formula & space group & case & theory & calculated band gap [eV] & experiment \\
\hline
Ag2WTe4 & I-42m & - & rev-vdW-DF2 & 0.50 & - \\
Sc3As2S & Immm & under 10 GPa & HSE06 & 0.00 & - \\
GeSiC2 & R3m & - & B3LYP & 1.84 & - \\
purple plague (AuAl2) & Fm-3m & -1.2% (001) biaxial strain & MN12-SX & 0.00 & unstrained AuAl2 (Fm-3m): band gap = 0 eV (a metal, no gap) \\